When Cl2NbS2 (C2/m, no. 12) ([001] axis strained uniaxially by -1.2%) is calculated with PBE+D3(BJ) (remark: doubtful), the effective mass of electrons is 2.29 m_0.
We ran PBEsol on O6PbSrTi2 (P-6m2, no. 187) and found that its effective mass of electrons is 0.78 m_0.
When In2N5Sc2Y (Imm2, no. 44) is calculated with PBEsol, the effective mass of electrons is 0.27 m_0.
When Ga2AlPAs2 (C2) is calculated with PBEsol, the effective mass of electrons is 0.09 m_0.
We ran PBEsol on Ga3P2N (Cc) (+3% uniaxial strain along [100], other dimensions held) and found that its effective mass of electrons is 0.10 m_0.
We ran LDA on ordered GeS0.25Se0.75 (Pm, no. 6) (-1.6% biaxial strain parallel to (001)) (remark: doubtful: the k-points may have missed a band edge, or a crossing of bands) and found that its effective mass of electrons is 0.21 m_0.
When Ba2InNbO6 (P4/mmm, no. 123) is calculated with PBE (remark: doubtful: the gap is so narrow that the bands may be inverted), the effective mass of electrons is 0.46 m_0.
We ran PBE on O6ScSr2Ta (C2/m, no. 12) and found that its effective mass of electrons is 0.68 m_0.
When Al3BN4 (Cmc21, no. 36) is calculated with LDA, the effective mass of electrons is 0.56 m_0.
We ran PBE on Sc2InAlN4 (Pmmm) (at 5 GPa) and found that its effective mass of electrons is 0.27 m_0.
We ran SCAN on Pb3SnTi2O9 (Pmm2) and found that its effective mass of electrons is 0.62 m_0.
When CuI4Sb (P2/m, no. 10) is calculated with r²SCAN, the effective mass of electrons is 0.24 m_0.
We ran PBEsol on ordered InGa0.5Al0.5O3 (P-6m2, no. 187) and found that its effective mass of electrons is 0.23 m_0.
We ran GLLB-SC on Li2O7W2 (P-1, no. 2) (+2% biaxial strain parallel to (001)) (remark: doubtful) and found that its effective mass of electrons is 4.10 m_0.
When Cu4In3O8Sc (C2/m, no. 12) (ε_biax = +1.6% in the (001) plane, all other strains zero) is calculated with PBE, the effective mass of electrons is 0.50 m_0.
We ran PBE on Na12Au2CuAgO8 (Amm2) (-2% biaxial strain in the (001) plane) and found that its effective mass of electrons is 1.07 m_0.